VPt3S4Se4 [Pm], sheet, 2 layers | HSE06+D3 | magnetic moment 0.08 μB/atom
Ta2Te2Se [No. 12] | rVV10 | formation energy -0.39 eV/atom